RuTaP [#62] was studied in HSE06, where its calculated band gap equals 0.00 eV.

Within PBEsol, AlGaAgNaO4 [#82] (ordering with I-4 symmetry, 33% of pairs unlike) is found to have a calculated band gap of 0.90 eV.

Si3NbHf2N6 [P3m1] was studied in HSE06, where its calculated band gap equals 0.00 eV.

InSbSe4 [#1] was studied in HSE06+D3(BJ), where its calculated band gap equals 0.00 eV.